| Formula | Theory | Remark | Dissociation energy at 0 K [eV] |
|---|---|---|---|
| loss of O⁺ from gas-phase VOCl2⁺ leaving neutral VCl2 | ωB97M-V//ωB97X-D3(BJ) | not checked against measurements; unsure, as CCSD(T) disagrees | 9.14 |